| compound | symmetry | case | theory | remark | result |
|---|---|---|---|---|---|
| TiWRuAl2 | I4mm | - | MACE-MPA-0 (machine-learned potential) | without LO-TO splitting | highest optical phonon frequency at Γ 330 1/cm |
| K3NaCrCl6 | R-3m | at 4 GPa | DFT (r2SCAN) | - | volume per atom 24.5 Å^3/atom |